DFT results

- clean Cu(111), inhibitor layer of butylsilane (bound by SiH3(nBu) → SiC4H11* + ½ H2), 0.7 molecules per nm² in a 1.48 nm² surface cell: r2SCAN+rVV10 work function 4.38 eV
- (0001)-oriented α-Al₂O₃ with a hydroxylated surface, 15.3 bridge-bonded OH per nm², reaction O-H* + (O)2AlEt* → (O)3Al* + C2H6 (later ligand exchange; following O-H* + AlEt3 → O-AlEt2* + C2H6 and then O-H* + O-AlEt2* → (O)2AlEt* + C2H6; the grafted Al is bonded to one Al, two O and one OH of the surface), 1.37 nm² simulation cell: transition-state theory on r2SCAN+rVV10 (remark: this method missed its lab check on barriers) log10 of the rate constant of crossing the barrier in s⁻¹ (100 °C) -12.3, log10 of the rate constant of crossing the barrier in s⁻¹ (200 °C) -7.1, log10 of the rate constant of crossing the barrier in s⁻¹ (300 °C) -3.8, log10 of the rate constant of crossing the barrier in s⁻¹ (400 °C) -1.4
- amorphous InGaZnO4 (cooled at 3 K/ps), O atom (bonded to 3 In and 1 Zn; 3.23 Å from the defect) at interstitial H (charge -1; as H on metal; nearest metals Zn at 1.7 Å, Zn at 1.9 Å, In at 2.2 Å, Ga at 2.7 Å and Ga at 3.1 Å): LAK on r2SCAN geometries (remark: such values missed their lab check; a learned potential made the glass; usually not the lowest form at this charge; includes a lasting rearrangement of the glass) quadrupole coupling C_Q of ¹⁷O 1.58 MHz
- β-Si3N4(0001) with 6.0 NH2 and 6.0 NH per nm², etch step (*N)2(*NH)Si(OCH3) + HF(g) → (*N)2SiF(OCH3)···*NH2 (HF adding across the Si-N back bond (to *NH)), 1.50 nm² cell: transition-state theory on HSE06-D3(BJ)//r2SCAN+rVV10 (remark: r2SCAN+rVV10 missed its lab check on barriers) log10 of the rate of crossing the barrier in s⁻¹ (from the gas at 1 Torr, per free site, 250 °C) -6.1, log10 of the rate of crossing the barrier in s⁻¹ (from the gas at 1 Torr, per free site, 600 °C) -2.7, log10 of the rate constant of crossing the barrier in s⁻¹ (from the adsorbed state, 25 °C) -13.7, log10 of the rate constant of crossing the barrier in s⁻¹ (from the adsorbed state, 250 °C) -2.5, log10 of the rate constant of crossing the barrier in s⁻¹ (from the adsorbed state, 600 °C) 3.4
- iodine substituting for a single silicon atom 0.6 Å beneath the nickel-terminated (100) surface of delta-Ni₂Si, axis convention b < a < c, I relaxes away from the substitutional site: RPBE on rescaled rev-vdW-DF2 geometries (remark: the same calculation in rev-vdW-DF2 missed its lab check on pure metals; the clean slab may be magnetic) substitution energy (I taken from gaseous HI minus ½ H2, Si returned to solid Si) 0.20 eV
- Si₄₄N₆₂H₂₆ supercell representing amorphous SiN:H with 20 at% H, reaction Si-N + H2O → Si-OH + H-N of one molecule with one Si-N bond, 3-bond average, typical sites: PBE0-D3(BJ) on r2SCAN+rVV10 geometries (remark: barely checked against measurements; the glass is a bond-switching model; probably about 0.2 eV too low, to judge by coupled cluster on molecules; many such bonds gave no path; at some sites the attacked bond doesn't fully break) activation barrier (from the molecule's lowest state beside the bond) 1.95 eV
- Cu₂O(100) with 5.6 bridging OH/nm² (model of native copper oxide), bis(cyclopentadienyl)cobalt adsorbed, supercell area 1.43 nm², p_gas = 10 Pa: transition-state theory on HSE06-D3(BJ)//r2SCAN+rVV10 (remark: not checked against measurements) log10 of the equilibrium fractional coverage by the intact molecule, ignoring reactions (250 °C) -5.6
- Ag atom dissolved interstitially in amorphous Ta₄N, relaxed from the largest voids, site-averaged: r2SCAN (remark: a learned potential made the glass) Bader charge of Ag (at rest) -1.13 e, Bader volume of Ag (at rest) 19.0 Å³, magnetic moment of Ag (at rest) 0.0 μB, distance from Ag to its nearest atom (at rest) 2.55 Å